## Pt2Ta2HfS10 (space group C2/m, monoclinic), +1.5% biaxial strain in the (001) plane
r2SCAN+D3(BJ) results
computed band gap E_g: 0.00 eV

## In4SeS3 (space group Cm, monoclinic)
r2SCAN0 results
computed band gap E_g: 2.27 eV

## Al2HfF8 (space group C2/m, monoclinic), +2% biaxial strain in the (010) plane, other dimensions held
PBEsol results
computed band gap E_g: 2.60 eV

## In2TlHg3Y3Mg3 (space group Imm2, orthorhombic), +2.25% shear strain between [010] and [001]
HSE06 results
computed band gap E_g: 0.00 eV

## C10H18 (space group P21/c, monoclinic), at 2 GPa
HSE06+D3 results
computed band gap E_g: 7.76 eV

## Mo2Na8N4SO3 (space group P1, triclinic), at 7.5 GPa
vdW-DF-C09 results
computed band gap E_g: 2.49 eV

## C34H28N4 (space group C2/m, monoclinic)
LDA results
computed band gap E_g: 0.77 eV

## CdBa2N2 (space group I4/mmm, tetragonal), +1% uniaxial strain along [110]
GLLB-SC results
computed band gap E_g: 1.58 eV

## ZnInLaTe3 (space group Cmcm, orthorhombic)
HSE06 results
computed band gap E_g: 1.68 eV

## Sn2Zr2O (space group P4/mmm)
BEEF-vdW results
computed band gap E_g: 0.00 eV

## RhSr2RaO5 (space group Immm, orthorhombic)
r2SCAN results
computed band gap E_g: 0.00 eV

## dibromogermane (space group C2/c, monoclinic)
r2SCANh results
computed band gap E_g: 5.21 eV

## PtRh4Ti5 (space group P4/mmm, tetragonal)
r2SCAN+rVV10 results
computed band gap E_g: 0.00 eV

## Ge2SnSSe2 (space group C2, monoclinic)
optB86b-vdW results
computed band gap E_g: 0.00 eV

## C8H32N4O16P4 (space group I-4, tetragonal), at 2 GPa
PBEsol+D3 results
computed band gap E_g: 5.76 eV

## C16H10CdN4S4 (space group C2, monoclinic)
rVV10 results
computed band gap E_g: 2.50 eV